Simulation summary

r2SCAN+rVV10 on rescaled PBEsol geometries gives adsorbed atomic B on the (110) surface of Mo [Im-3m] (unreconstructed, with the step along [1-11], on the vicinal (5 4 -1) surface with terraces 11.5 Å wide, one B per 8.1 Å of step, with B at the step, bonded to 2 Mo of the step's foot, 1 Mo of the terrace and 1 Mo of the step's edge) (remark: not checked against measurements) an E − E(most stable terrace site) of -0.46 eV.
transition-state theory on rev-vdW-DF2//r2SCAN+rVV10 gives the reaction O-H* + GeCl4 → O-GeCl3* + HCl (first ligand exchange) on hydroxylated m-HfO$_{2}$($\bar{1}$11) slab carrying 2.3 terminal OH and 2.3 bridging OH groups per square nanometre (simulation box cross-sectional area: 1.31 nm2) (remark: r2SCAN+rVV10 missed its lab check on barriers; other bonds change too; the products lie above the transition state; the saddle may be that of another motion) a log k (k in s⁻¹) for crossing the barrier from an intermediate, 100 °C of 1.3, a log k (k in s⁻¹) for crossing the barrier from an intermediate, 200 °C of 3.9, a log k (k in s⁻¹) for crossing the barrier from an intermediate, 300 °C of 5.6 and a log k (k in s⁻¹) for crossing the barrier from an intermediate, 400 °C of 6.8.
PBEsol on HSE06 geometries gives substitutional Be on the Al site in AlN (aluminum nitride) (charge 0, spin 1/2, about C3v symmetry, nucleus: Al with 4 N at 1.87 to 1.90 Å, 1.89 Å from the atom with the most spin, mean of 3 alike) (remark: the isotropic part lacks core polarization) an isotropic ²⁷Al HFCC of -21.2 MHz and a ²⁷Al anisotropic hyperfine constant b (A∥ = a + 2b) of 0.78 MHz.
LC-ωPBE-D3(BJ)/SMD//B3LYP-D4 predicts that the aqueous cleavage of the Mo-O bond of MoO2(OH)-OMoO2OH (a cluster model of MoO3) by acid hydrolysis with H3O⁺ (4 further explicit waters, etchant at 1 mol/L, hydrolysis) (remark: this method missed its lab check; the metal has fewer neighbors than in many solids, so may react far more easily than its film; the metal may hold too few waters; ωB97M-V's barriers on metals are below measured ones; forms with a further bridge, which can be much lower, were left out) has a Gibbs energy of activation at 25 °C taken as the largest increase from the reactants or any preceding minimum of 48.2 kJ mol⁻¹ and a log10 of the per-bond transition state theory rate in s⁻¹ at 25 °C in 1 M etchant of 4.4.
r²SCAN gives Ti3SiC2 [P63/mmc] a clamped-ion bulk modulus under uniform strain of 207 GPa.
r2SCAN-D4//ωB97X-D3(BJ) gives the gas-phase reaction Hf(OH)$_{2}$F$_{2}$ + H$_{2}$O → Hf(OH)$_{3}$F + HF (remark: the same calculation in ωB97M-V missed its lab check on transition metals' reaction enthalpies) a reaction enthalpy ΔH$_{r}$ (298 K) of 54.9 kJ mol⁻¹.
r2SCAN ΔSCF on r2SCAN+rVV10 geometries gives a Cl atom (bonded to Mo, and to In of the surface) of intact adsorbed MoO2Cl2 on clean In$_{0.5}$Ga$_{0.5}$As(110) surface (θ = 0.69 nm⁻²) (remark: its lab check passed, but had no case like this; the alloy is an ordered stand-in) a Cl 2p3/2 binding energy (referenced to the vacuum level of the adsorbate-free surface, calibrated to one measured line) of 203.67 eV.
PBEsol (partly with r2SCAN force constants) + T-matrix and Boltzmann transport gives substitutional C on the O site in monoclinic zirconium oxide [P2$_{1}$/c, no. 14] (threefold-coordinated O site, -2 charge state, free-carrier scattering neglected, defect concentration 1×10²⁰ cm⁻³) (remark: the same calculation in r2SCAN missed its lab check on dopants that give free carriers; the defect's scattering is probably a little low; the host's anharmonic force constants fit less well than usual) a mean phonon-defect scattering rate at 1.5 THz (force-constant perturbation only) of 2.9 ns⁻¹, a mean phonon-defect scattering rate at 2 THz (force-constant perturbation only) of 12 ns⁻¹, a mean phonon-defect scattering rate at 3 THz (force-constant perturbation only) of 87 ns⁻¹, a mean phonon-defect scattering rate at 4 THz (force-constant perturbation only) of 86 ns⁻¹, a mean phonon-defect scattering rate at 6 THz (force-constant perturbation only) of 69 ns⁻¹ and a mean phonon-defect scattering rate at 8 THz (force-constant perturbation only) of 82 ns⁻¹.
r²SCAN predicts that cleavage along a (111) plane doped with Ca at Ir sites in cubic Ir (iridium) [Fm$\bar{3}$m, no. 225] (Ca areal density 3.91 nm⁻², i.e. 1 per 4 in-plane primitive cells, uncharged cell, interlayer spacing 2.22 Å at the cut) has an unrelaxed cleavage energy at full separation of 4.763 J/m².
TASK gives N replacing O near the interface of an amorphous Al$_{2}$O$_{3}$ layer on amorphous InGa$_{3}$Zn$_{2}$O$_{8}$ (at a depth of 1.2 Å in amorphous Al$_{2}$O$_{3}$ from interface 1, with 2 Al and 1 Ga nearest neighbors) (remark: one site in one model; a metastable level in HSE06; the glass itself may hold the carrier; not converged with the cell's size; the same calculation in HSE06 missed its lab check) a (+2/+1) charge transition level above the VBM of amorphous InGa$_{3}$Zn$_{2}$O$_{8}$ of 0.55 eV.
ωB97X-D3(BJ) gives the gas-phase protolysis Pt(MeCp)(CH3)(OH)2 + H2O → Pt(MeCp)(OH)3 + CH4 a newly formed Pt–O bond distance in product 1 of 1.97 Å, a MBO of the newly formed Pt–O bond in product 1 of 0.78, a charge on Pt in the first product from Hirshfeld population analysis of 0.65 e, a r(H–C) for the bond formed in the second product of 1.10 Å and a MBO of the newly formed H–C bond in product 2 of 1.00.
optB88-vdW//rev-vdW-DF2 predicts that the reaction Ru(C6H6)(chd)* → Ru(cyclo[CCHCHCHCHCH])(chd)* + H* on Al-terminated RuAl(100) precovered with 14.9 Al per nm² (1.61 nm² cell, chd: 1,3-cyclohexadiene) (remark: the same calculation in rev-vdW-DF2 missed its lab check on clean surfaces' barriers; the layer is metastable; it binds differently on the clean surface) has a coverage-induced shift of the transition-state energy from its clean-surface value, both relative to the gas phase of 0.16 eV.
r2SCAN+rVV10//rev-vdW-DF2 predicts that H$_{2}$O on Cp-precovered Ru(10$\bar{1}$5) (1.8 Cp/nm²) (slab area 1.69 × 10⁻¹⁴ cm² per cell) (remark: the same calculation in rev-vdW-DF2 missed its lab check on clean surfaces) has a chemisorption or physisorption energy (negative if bound) of -0.80 eV.
r2SCAN ΔSCF predicts that an In atom (with a share of the trapped electrons; neighbours O at 2.14, 2.20, 2.25, 2.26 and 2.27 Å; nearest metal Ga at 2.81 Å; 2.0 Å from the defect) at an O vacancy with one H 3.9 Å away (charge -1; as H on metal; the missing O was bonded to 1 In, 2 Ga and 1 Zn; the metals nearest to the vacant site are Ga at 1.8 Å, In at 2.0 Å, In at 2.2 Å, Zn at 2.5 Å and In at 3.2 Å) in amorphous In-Ga-Zn oxide (In:Ga:Zn = 1:2:1) (remark: not checked against measurements; a learned potential made the glass; the structure isn't a minimum in HSE06; metals trap two of the electrons, and in HSE06 such forms are almost never as stable as charge +1; without the cell's charged background, about 0.2 eV higher per unit of positive charge) has a ΔBE(In 3d) relative to the In mean in the defect-free film of -0.48 eV.
transition-state theory on r2SCAN+rVV10 gives a single C adatom on Al(100) (remark: this method missed its lab check on barriers; the prefactor is assumed, and may be tenfold off) a rate constant k$_{hop}$(25 °C) per path, easiest direction of 0.0020 s⁻¹, a rate constant k$_{hop}$(100 °C) per path, easiest direction of 3.3 s⁻¹, a rate constant k$_{hop}$(250 °C) per path, easiest direction of 16000 s⁻¹ and a rate constant k$_{hop}$(400 °C) per path, easiest direction of 1.9e+06 s⁻¹.
r2SCAN+rVV10 gives the reaction O-H* + Sn(tBu)(NMe2)3 → O-Sn(tBu)(NMe2)2* + HNMe2 (first ligand exchange) on hydroxylated rutile SnO$_{2}$(110) with 4.7 terminal OH and 4.7 bridging OH per nm² (slab model with a 1.29 nm² lateral cell) (remark: sensitive to the slab's thickness) a ZPE contribution to the adsorption energy of the precursor state before reaction of 0.03 eV and a ZPE correction to the reaction energy, separated reactants → separated products of 0.01 eV.